Calculated properties

compound	symmetry	system	theory	result
ThYH4	#123	spin-orbit: if heavy	the Boltzmann equation for a metal (on r2SCAN's electron-phonon coupling, with PBEsol's spin-orbit correction)	phonon-limited electrical resistivity at room temperature 12.90 uOhm cm; lowest principal value of ρe-ph at room temperature from r2SCAN with any correction for spin-orbit interaction 12.63 uOhm cm; resistivity anisotropy ρ_max/ρ_min (r2SCAN, with any spin-orbit correction) 1.03; r2SCAN electron mean free path at room temperature, including any spin-orbit correction 16.2 nm; electron transport relaxation time τtr at room temperature (Drude model, r2SCAN, incl. any SOC correction) 26.3 fs; electrical resistivity of a square nanowire 8 nm wide at room temperature (r2SCAN, with any SOC correction) 22.8 uOhm cm
CaCu2Si2	I4/mmm	spin-orbit: if heavy	phonons alone in r2SCAN, at 300 K	phonon-limited electrical resistivity at room temperature 8.52 uOhm cm; r2SCAN electron mean free path at room temperature, including any spin-orbit correction 14.9 nm
Zr3C2Te	P63/mmc	spin-orbit: if heavy	the Boltzmann equation for a metal (on r2SCAN's electron-phonon coupling, with PBEsol's spin-orbit correction)	phonon-limited electrical resistivity at room temperature 20.92 uOhm cm; lowest principal value of ρe-ph at room temperature from r2SCAN with any correction for spin-orbit interaction 17.85 uOhm cm; resistivity anisotropy ρ_max/ρ_min (r2SCAN, with any spin-orbit correction) 1.79; r2SCAN electron mean free path at room temperature, including any spin-orbit correction 15.9 nm; electron transport relaxation time τtr at room temperature (Drude model, r2SCAN, incl. any SOC correction) 26.5 fs; electrical resistivity of a square nanowire 8 nm wide at room temperature (r2SCAN, with any SOC correction) 46.2 uOhm cm
MoTaTiScC4	#186	spin-orbit: if heavy	the Boltzmann equation for a metal (on r2SCAN's electron-phonon coupling, with PBEsol's spin-orbit correction)	phonon-limited electrical resistivity at room temperature 50.49 uOhm cm; lowest principal value of ρe-ph at room temperature from r2SCAN with any correction for spin-orbit interaction 40.07 uOhm cm; resistivity anisotropy ρ_max/ρ_min (r2SCAN, with any spin-orbit correction) 2.63; r2SCAN electron mean free path at room temperature, including any spin-orbit correction 17.9 nm; electron transport relaxation time τtr at room temperature (Drude model, r2SCAN, incl. any SOC correction) 35.1 fs; electrical resistivity of a square nanowire 8 nm wide at room temperature (r2SCAN, with any SOC correction) 107.2 uOhm cm
Mg2HfN2	P-3m1	spin-orbit: if heavy	the Boltzmann equation for a metal (on r2SCAN's electron-phonon coupling, with PBEsol's spin-orbit correction)	phonon-limited electrical resistivity at room temperature 13.68 uOhm cm; lowest principal value of ρe-ph at room temperature from r2SCAN with any correction for spin-orbit interaction 9.47 uOhm cm; resistivity anisotropy ρ_max/ρ_min (r2SCAN, with any spin-orbit correction) 13.20; r2SCAN electron mean free path at room temperature, including any spin-orbit correction 18.2 nm; electron transport relaxation time τtr at room temperature (Drude model, r2SCAN, incl. any SOC correction) 22.8 fs; electrical resistivity of a square nanowire 8 nm wide at room temperature (r2SCAN, with any SOC correction) 22.0 uOhm cm
Cu6Zn2Al	Immm	spin-orbit: if heavy	phonons alone in r2SCAN, at 300 K	phonon-limited electrical resistivity at room temperature 3.84 uOhm cm; r2SCAN electron mean free path at room temperature, including any spin-orbit correction 20.5 nm
Ag4CaBa	#191	spin-orbit: if heavy	phonons alone in r2SCAN, at 300 K	phonon-limited electrical resistivity at room temperature 13.79 uOhm cm; r2SCAN electron mean free path at room temperature, including any spin-orbit correction 15.6 nm
TlTi2C	#166	spin-orbit: if heavy	the Boltzmann equation for a metal (on r2SCAN's electron-phonon coupling, with PBEsol's spin-orbit correction)	phonon-limited electrical resistivity at room temperature 15.37 uOhm cm; lowest principal value of ρe-ph at room temperature from r2SCAN with any correction for spin-orbit interaction 11.73 uOhm cm; resistivity anisotropy ρ_max/ρ_min (r2SCAN, with any spin-orbit correction) 3.45; r2SCAN electron mean free path at room temperature, including any spin-orbit correction 12.0 nm; electron transport relaxation time τtr at room temperature (Drude model, r2SCAN, incl. any SOC correction) 22.4 fs; electrical resistivity of a square nanowire 8 nm wide at room temperature (r2SCAN, with any SOC correction) 22.3 uOhm cm